compound & space group & case & method & remark & result \\
\hline
diamond cubic silicon & - & complex formed by a fluorine interstitial and substitutional arsenic, charge +1, spin 1/2, about Cs symmetry, nucleus: Si with 4 Si at 2.34 to 2.36 Å, 5.51 Å from the atom with the most spin, mean of 2 alike & PBEsol on HSE06 geometries & this charge is never the stable one; probably depends on the cell's size & Voronoi spin population of the atom 0.011 electrons \\
rutile SnO2 & P42/mnm & N on O's site, charge +1, spin 1, about Cs symmetry, nucleus: Sn with 6 O at 2.05 to 2.11 Å, 4.96 Å from the atom with the most spin, mean of 2 alike & DD-PBE0 on HSE06 geometries & this charge is never the stable one & Voronoi spin population of the atom 0.000 electrons \\
bixbyite In2O3 & Ia-3 & N on O's site, charge 0, spin 1/2, about C1 symmetry, nucleus: O with 4 In at 2.11 to 2.27 Å, 2.88 Å from the atom with the most spin & r²SCAN on HSE06 geometries & - & Voronoi spin population of the atom 0.045 electrons \\
HfSiO4 & I41/amd & Si on Hf's site, charge -1, spin 1/2, about C1 symmetry, nucleus: Si with 3 O at 1.74 to 1.78 Å, part of the defect and with the most spin & PBEsol on HSE06 geometries & - & Voronoi spin population of the atom 0.580 electrons \\
β-silicon nitride & P6_3/m, No. 176 & complex formed by a carbon-for-nitrogen substitution and a boron-for-silicon substitution, charge -1, spin 1/2, on the N site with 3 Si at a mean 1.73 Å, about Cs symmetry, nucleus: Si with 4 N at 1.71 to 1.75 Å, 4.1 Å from the atom with the most spin, mean of 2 alike & r²SCAN on HSE06 geometries & - & Voronoi spin population of the atom 0.002 electrons \\
4H-silicon carbide & P6_3mc, No. 186 & tantalum interstitial, 4H polytype, charge 0, spin 1/2, about C3v symmetry, nucleus: Si with 4 C at 1.87 to 1.89 Å, 3.68 Å from the atom with the most spin, mean of 3 alike & HSE06 hybrid DFT & - & Voronoi spin population of the atom 0.004 electrons; net s-electron spin within the atom's projector augmented-wave sphere 0.001 electrons; local p-channel spin population (PAW-sphere projection) 0.003 electrons \\
Si2N2O & Cmc21 & Fe on Si's site, charge -2, spin 2, about C1 symmetry, nucleus: Fe with 1 O at 1.88 Å and 3 N at 1.98 Å, part of the defect and with the most spin & r²SCAN on HSE06 geometries & - & Voronoi spin population of the atom 3.542 electrons \\
α-quartz silica & - & complex formed by a nitrogen-for-oxygen substitution and an aluminum-for-silicon substitution, charge +1, spin 1/2, about C1 symmetry, nucleus: Si with 3 O at 1.59 to 1.63 Å and 1 N at 1.82 Å, 1.82 Å from the atom with the most spin & r²SCAN on HSE06 geometries & - & Voronoi spin population of the atom 0.005 electrons \\
tetragonal germanium dioxide & - & complex formed by a vacant germanium site and a fluorine-for-oxygen substitution, charge -2, spin 1/2, about Cs symmetry, nucleus: F with 2 Ge at 1.90 to 1.91 Å, part of the defect, 3.97 Å from the atom with the most spin & r²SCAN on HSE06 geometries & - & Voronoi spin population of the atom 0.000 electrons \\
monoclinic hafnium oxide & - & complex formed by a silicon-for-hafnium substitution and a carbon-for-oxygen substitution, charge +1, spin 1/2, on the O site with 4 Hf at a mean 2.20 Å, about C1 symmetry, nucleus: Hf with 7 O at 2.01 to 2.37 Å, 3.37 Å from the atom with the most spin & PBEsol on HSE06 geometries & this charge is never the stable one & Voronoi spin population of the atom 0.008 electrons \\
diamond-cubic Ge & Fd-3m & vacancy of Ge, at the measured lattice, charge -3, spin 1/2, about C1 symmetry, nucleus: Ge with 4 Ge at 2.45 to 2.48 Å, 7.53 Å from the atom with the most spin & DD-PBE0 on HSE06 geometries & probably depends on the cell's size; sensitive to the k-mesh & Voronoi spin population of the atom 0.028 electrons \\
monoclinic zirconia & P2_1/c, No. 14 & nitrogen-for-oxygen substitution, charge +2, spin 1/2, on the O site with 3 Zr at a mean 2.09 Å, about C1 symmetry, nucleus: O with 3 Zr at 2.07 to 2.18 Å, 2.63 Å from the atom with the most spin & r²SCAN on HSE06 geometries & - & Voronoi spin population of the atom 0.033 electrons \\